formula	space group	system	method	remark	eQV_zz/h (⁶⁷Zn) [MHz]	local spin population from Voronoi analysis [electrons]
wurtzite ZnO	P63mc	Ag on Zn's site next to a vacancy of Zn, charge +1, spin 1, about C1 symmetry, nucleus: Zn with 4 O at 1.94 to 2.02 Å, 3.97 Å from the atom with the most spin	DD-PBE0 on HSE06 geometries	the ground state is unsure	18.4	0.008